Simulation summary

r2SCAN+rVV10 gives one N2 molecule on a freestanding h-BN monolayer with one hydrogen-passivated nanopore (a six-atom hexagon removed, 6 rim atoms, one H per rim atom) (remark: r2SCAN+rVV10 missed its lab check on the few such cases measured) a relative energy of the membrane-crossing TS (free gas + sheet = 0) of 1.47 eV, an E(physisorbed system) − E(clean surface) − E(free adsorbate) of -0.107 eV and an E_a for membrane permeation (from the physisorbed state) of 1.58 eV.
RPBE-D3(0) on r2SCAN+rVV10 geometries predicts that one CH4 molecule on free-standing nanoporous graphene (a C10 unit of two fused rings removed, 8 edge atoms each passivated by one H) (remark: r2SCAN+rVV10 missed its lab check on the few such cases measured; partly strain, at r2SCAN+rVV10's lattice constant) has a relative energy of the membrane-crossing TS (free gas + sheet = 0) of 0.090 eV and an E_a for membrane permeation (from the physisorbed state) of 0.27 eV.